Calculated properties

HSE06 hybrid DFT predicts that a Zn atom occupying a Co lattice site in Co₂IrSc₄ (space group R-3m, rhombohedral) (site fraction 1/8) has a mean density of states in a window of roughly ±0.4 eV centred on EF of 0.466 states/eV per atom.